First-principles data

[r2SCAN+rVV10] slab model of the orthorhombic Pca21 HfO2 (001) surface (free-standing, 4 cation layers), [001] polar axis, adsorbate-free, equilibrium in-plane lattice, areas and face polarity taken before relaxation (remark: not checked against measurements; the film left that phase as it relaxed, and what it became depends on the search): mean bond length in cation plane 1 from the P+ surface = 2.047 Å, mean bond length in cation plane 2 from the P+ surface = 2.095 Å, mean bond length in cation plane 3 from the P+ surface = 2.095 Å, mean bond length in cation plane 4 from the P+ surface = 2.047 Å
[r2SCAN+rVV10] free-standing cubic (P-43m) ZrO2(111) slab with 5 cation layers, 2 O per face in a 45 Å² surface unit cell, each replaced with 2 F (remark: not checked against measurements; the film left that phase as it relaxed, and what it became depends on the search): average bond length in cation layer 1 from the surface (averaged over both surfaces) = 2.086 Å, average bond length in cation layer 2 from the surface (averaged over both surfaces) = 2.139 Å, average bond length in cation layer 3 from the surface (averaged over both surfaces) = 2.144 Å
[r2SCAN+rVV10] free-standing SnO2(110) (α-PbO2-type parent phase, Pbcn, No. 60, thickness of 4 cation layers), pristine surface, indexed using lattice parameters 4.7, 5.7 and 5.2 Å (remark: not checked against measurements): average bond length in cation layer 1 from the surface (averaged over both surfaces) = 2.047 Å, average bond length in cation layer 2 from the surface (averaged over both surfaces) = 2.059 Å
[r2SCAN+rVV10] freestanding (001)-oriented brookite (Pbca) TiO2 film 3 cation layers thick, pristine surface, indexed using lattice parameters 9.2, 5.4 and 5.1 Å (remark: not checked against measurements; it may have no barrier to the lower form; only metastable): average bond length in cation layer 1 from the surface (averaged over both surfaces) = 1.876 Å, average bond length in cation layer 2 from the surface (averaged over both surfaces) = 1.950 Å
[r2SCAN+rVV10] unsupported 6-cation-layer Hf0.5Zr0.5O2 (001) slab cleaved from the monoclinic P21/c phase, Hf and Zr on alternating planes, each surface covered with 1 H2O per 27 Å² cell (remark: not checked against measurements; sensitive to the arrangement of H): bond length averaged over cation layer 1 counting inward from the surface with the higher vacuum level E_vac = 2.117 Å, bond length averaged over cation layer 2 counting inward from the surface with the higher vacuum level E_vac = 2.132 Å, bond length averaged over cation layer 3 counting inward from the surface with the higher vacuum level E_vac = 2.134 Å, bond length averaged over cation layer 4 counting inward from the surface with the higher vacuum level E_vac = 2.134 Å, bond length averaged over cation layer 5 counting inward from the surface with the higher vacuum level E_vac = 2.132 Å, bond length averaged over cation layer 6 counting inward from the surface with the higher vacuum level E_vac = 2.117 Å
[r2SCAN+rVV10] (10-10) slab in vacuum with 6 cation layers cleaved from bulk wurtzite GaN (space group P6_3mc), 2×1 slab, coverage of 3 HF per 33 Å² on each face (remark: not checked against measurements): average bond length in cation layer 1 from the surface (averaged over both surfaces) = 1.915 Å, average bond length in cation layer 2 from the surface (averaged over both surfaces) = 1.948 Å, average bond length in cation layer 3 from the surface (averaged over both surfaces) = 1.948 Å
[r2SCAN+rVV10] isolated slab of 8 cation layers cleaved from bulk α-Al2O3 (corundum, R-3c) along the (01-12) plane, Miller indices referred to a 4.8 × 4.8 × 13.0 Å cell, NH substituted for O, 1 per 24 Å² surface cell on each side (remark: not checked against measurements): average bond length in cation layer 1 from the surface (averaged over both surfaces) = 1.867 Å, average bond length in cation layer 2 from the surface (averaged over both surfaces) = 1.914 Å, average bond length in cation layer 3 from the surface (averaged over both surfaces) = 1.892 Å, average bond length in cation layer 4 from the surface (averaged over both surfaces) = 1.899 Å
[r2SCAN+rVV10] (10-10) slab in vacuum with 6 cation layers cleaved from bulk wurtzite ZnO (space group P6_3mc), 2×1 slab, coverage of 2 HF per 34 Å² on each face (remark: not checked against measurements): average bond length in cation layer 1 from the surface (averaged over both surfaces) = 1.965 Å, average bond length in cation layer 2 from the surface (averaged over both surfaces) = 1.970 Å, average bond length in cation layer 3 from the surface (averaged over both surfaces) = 1.970 Å